DFT results

cubic NbNiBa₂O₆ (space group Fm3̄m)
functional: r²SCAN+U
weight fraction released as O₂ in the first step: 1.5 %

rhombohedral iridium(III) sulfate (Ir₂(SO₄)₃) (space group R3̄)
functional: HSE06
ΔH_f: -1.1 eV per atom

orthorhombic SrPoO₃ (space group P2₁2₁2₁)
functional: r²SCAN
rigidity modulus: 25 GPa
E: 65 GPa

monoclinic IrBa₄O₇ (space group Pc)
functional: r²SCAN
ΔH_f: -2.3 eV per atom

trigonal Nb₂LiNaTe₄ (space group P3̄m1), (0001) surface plane
functional: r²SCAN+rVV10
γ_surf: 0.5 J/m²

Pt3Ge2 (space group Pnma)
functional: r²SCAN
ρ_calc: 15.06 g/cm3
signed distance to the hull of all other phases (positive above): 5 meV/atom
cohesive energy E_c: 5.40 eV per atom
total DOS at the Fermi energy: 0.30 per eV per atom

orthorhombic SnMgP₂ (space group Pna2₁)
functional: HSE06
computed smallest direct band-gap energy E_g,dir: 2.18 eV

cubic Al₄Cu₄PSe₆Br (space group F4̄3m)
functional: PBEsol
volume per atom: 21 Å³/atom

VO2(OH) (space group P-1)
functional: r²SCAN+U+rVV10
rigidity modulus: 26 GPa
E: 63 GPa

rhombohedral HfSr₄O₆ (space group R3̄c)
functional: the study of doping limits (r²SCAN, against HSE06's band edges)
n-type doping limit below the conduction band minimum: 0.82 eV
p-type doping limit above the VBM: 1.39 eV

orthorhombic ZnBiF₇ (space group Pmma), (001) surface plane
functional: r²SCAN+rVV10
ionization potential (semilocal DFT): 9.13 eV
electron affinity χ from a semilocal functional: 7.49 eV

trigonal WAlCsSi₂N₅ (space group P3m1)
functional: r²SCAN+rVV10
ρ_calc: 3.76 g/cm3
signed distance to the hull of all other phases (positive above): 62 meV/atom
cohesive energy E_c: 5.75 eV per atom
total DOS at the Fermi energy: 0.18 per eV per atom